We ran PBEsol on HSE06 geometries on the mean line of the regular Zn atoms inside the amorphous InGaZnO4 in a stack of a-SiO2/a-InGaZnO4 stack (model 2) (remark: one small model of the interface) and found that its σ of the initial-state Zn 2p core-level shifts over atoms is 0.25 eV.